Calculated properties

barium magnesium tantalate (No. 164) was studied in a search for hops corrected in HSE06 (with a learned potential, which alone relaxed some or all structures) (remark: here with no correction for the supercell's size), where its V_O diffusion barrier E_mig for transport in all three directions at the HSE06 level equals 1.99 eV. Within a search for hops corrected in HSE06 (with a learned potential, which alone relaxed some or all structures), niobium(III) oxide (No. 15) (remark: here with no correction for the supercell's size) is found to have a V_O diffusion barrier E_mig for transport in all three directions at the HSE06 level of 2.31 eV. rutile tin dioxide (No. 136) was studied in HSE06 (on a learned potential's structures, which DFT didn't relax again where its forces were small, with any size correction from that potential's own relaxations, and in HSE06's lattice), where its V_O diffusion barrier E_mig for transport in all three directions at the HSE06 level equals 1.43 eV. Within a search for hops corrected in HSE06 (with a learned potential, which alone relaxed some or all structures), orthorhombic La2CoO4 (Cmce) (ion: O, by: vacancy, directions: 3) (remark: here with no correction for the supercell's size) is found to have a V_O diffusion barrier E_mig for transport in all three directions at the HSE06 level of 1.22 eV. Within a search for hops corrected in HSE06 (with a learned potential, which alone relaxed some or all structures), HfVO4 (No. 13) (ion: O, by: vacancy, directions: 3) (remark: here with no correction for the supercell's size) is found to have a V_O diffusion barrier E_mig for transport in all three directions at the HSE06 level of 0.89 eV. wolframite-type scandium tantalate (No. 13) was studied in a search for hops corrected in HSE06 (with a learned potential, which alone relaxed some or all structures), where its V_O diffusion barrier E_mig for transport in all three directions at the HSE06 level equals 1.96 eV. Gd3YO6 (No. 206) (ion: O, by: vacancy, directions: 3) was studied in a search for hops corrected in HSE06 (with a learned potential, which alone relaxed some or all structures) (remark: here with no correction for the supercell's size), where its V_O diffusion barrier E_mig for transport in all three directions at the HSE06 level equals 0.88 eV. Ba3Nb4O12 (No. 229) was studied in HSE06 (on a learned potential's structures, which DFT didn't relax again where its forces were small, with any size correction from that potential's own relaxations, and in HSE06's lattice), where its V_O diffusion barrier E_mig for transport in all three directions at the HSE06 level equals 1.05 eV. Within a search for hops corrected in HSE06 (with a learned potential, which alone relaxed some or all structures), Sm2Sn2O7 (Fd-3m) (remark: here with no correction for the supercell's size) is found to have a V_O diffusion barrier E_mig for transport in all three directions at the HSE06 level of 0.80 eV. Y6WO12 (No. 148) was studied in HSE06 (on a learned potential's structures, which DFT didn't relax again where its forces were small, with any size correction from that potential's own relaxations, and in HSE06's lattice) (remark: here with no correction for the supercell's size), where its V_O diffusion barrier E_mig for transport in all three directions at the HSE06 level equals 1.10 eV. Within HSE06 (on a learned potential's structures, which DFT didn't relax again where its forces were small, with any size correction from that potential's own relaxations, and in HSE06's lattice), cerium(IV) germanate (No. 141) (remark: here with no correction for the supercell's size) is found to have a V_O diffusion barrier E_mig for transport in all three directions at the HSE06 level of 0.81 eV. Within HSE06 (on a learned potential's structures, which DFT didn't relax again where its forces were small, with any size correction from that potential's own relaxations, and in HSE06's lattice), LiNbO3-type zinc metatitanate (No. 161) (ion: O, by: vacancy, directions: 3) is found to have a V_O diffusion barrier E_mig for transport in all three directions at the HSE06 level of 0.95 eV. samarium tantalate (No. 15) was studied in HSE06 (on a learned potential's structures, which DFT didn't relax again where its forces were small, with any size correction from that potential's own relaxations, and in HSE06's lattice) (remark: here with no correction for the supercell's size), where its V_O diffusion barrier E_mig for transport in all three directions at the HSE06 level equals 1.07 eV. Within a search for hops corrected in HSE06 (with a learned potential, which alone relaxed some or all structures), InRuO4 (P21/c) (ion: O, by: vacancy, directions: 3) is found to have a V_O diffusion barrier E_mig for transport in all three directions at the HSE06 level of 1.91 eV. Within a search for hops corrected in HSE06 (with a learned potential, which alone relaxed some or all structures), Lu4Hf3O12 (P-1) (remark: here with no correction for the supercell's size) is found to have a V_O diffusion barrier E_mig for transport in all three directions at the HSE06 level of 1.19 eV. ZrGe2O6 (No. 162) was studied in HSE06 (on a learned potential's structures, which DFT didn't relax again where its forces were small, with any size correction from that potential's own relaxations, and in HSE06's lattice) (remark: here with no correction for the supercell's size), where its V_O diffusion barrier E_mig for transport in all three directions at the HSE06 level equals 2.09 eV.